In solute at the hcp Ru Σ7 (0001) twist grain boundary, substitutional at the most open Ru site, one solute per 1.33 nm² | r²SCAN (remark: this method missed its lab check) | dopant or impurity segregation energy, bulk Ru substitutional site as zero (negative if trapped): -0.78 eV
m-zirconia, magnesium–carbon defect pair (Mg(Zr)–C(O)), charge +1, spin 1/2, on the O site with 3 Zr at a mean 2.09 Å, about C1 symmetry, nucleus: Zr with 7 O at 2.10 to 2.20 Å, 3.36 Å from the atom with the most spin | PBEsol on HSE06 geometries (remark: this charge is never the stable one; the isotropic part is numerically unsure by about 3 MHz; the isotropic part lacks core polarization) | isotropic component of the ⁹¹Zr hyperfine tensor: -9.88 MHz
transition state for conversion of Ta(OH)Br₄ and H₂O into Ta(OH)₂Br₃ and HBr by homogeneous vapor-phase protonolysis, singlet PES | ωB97X-D3(BJ) | Ta···Br separation in the bond undergoing cleavage: 2.93 Å | Mayer bond order of the breaking Ta–Br bond: 0.41 | H···O separation in the bond undergoing cleavage: 1.49 Å | Mayer bond order of the breaking H–O bond: 0.19 | d(Ta–O) of the forming bond: 2.01 Å | Ta–O Mayer bond order (forming bond): 0.89
amorphous In-Ga-Zn oxide (In:Ga:Zn = 2:3:1), O atom (bonded to 2 In and 1 Ga at 1.83 to 2.15 Å), defect-free, quenched sample 5 | r²SCAN with semicore states (remark: such values missed their lab check; a learned potential made the glass) | oxygen-17 quadrupolar coupling C_Q: 6.17 MHz
rutile GeO₂ (P42/mnm) with a 2.08% Si fraction on the Ge sublattice (7.5×10²⁰ cm⁻³), periodic charge-neutral doping, pristine r2SCAN lattice constants, SOC not included | LAK on r²SCAN geometries (remark: not checked against measurements) | relative conduction band velocity at E_F assuming one electron per dopant (doped over undoped, with the dopant-array band-folding correction): 1 | fraction of spectral weight remaining in the unfolded conduction band at the one-electron-per-dopant filling level: 99 % | Si character of the conduction band at the Fermi level corresponding to one electron per dopant: 0.4 % | conduction-band character from the original atom on the dopant site before substitution, at the one-electron-per-dopant Fermi level: 1.2 %
4H-silicon carbide, titanium–carbon defect pair (Ti(Si)–C(Si)), 4H polytype, charge -1, spin 1/2, on the quasi-cubic site of Si and the quasi-cubic site of Si, about C1 symmetry, nucleus: Si with 4 C at 1.84 to 1.91 Å, 3.01 Å from the atom with the most spin | DD-PBE0 on HSE06 geometries | net unpaired spin inside the atomic Voronoi polyhedron: 0.011 electrons
the reaction HCl* → Cl* + H* on Si-terminated Mo3Si(110) precovered with 8.9 C per nm², 1.35 nm² cell | r²SCAN+rVV10//rev-vdW-DF2 (remark: the same calculation in rev-vdW-DF2 missed its lab check on clean surfaces' barriers; the surface itself rearranges; may include a further rebuilding of the surface) | E_a from the adsorbed reactant: 0.21 eV | reverse barrier height, E_b,rev, from products at infinite separation on the surface: 2.04 eV
subsurface S_i below TiN(100), energetically most favourable site 2.15–4.3 Å into the slab, at 1.4 S atoms per square nanometre | RPBE on rescaled rev-vdW-DF2 geometries (remark: the same calculation in rev-vdW-DF2 missed its lab check on pure metals; a host atom moved far off its site; metastable, as a structure with a displaced host atom lies over 1 eV lower) | absorption energy (S referenced to gas-phase H₂S − H₂, negative = exothermic): 8.84 eV | E − E(S on surface): 9.22 eV